DFT results

[PBE] alpha-quartz silicon dioxide, nitrogen substituting for oxygen, 1 in 18: energy of substitution = 5.20 eV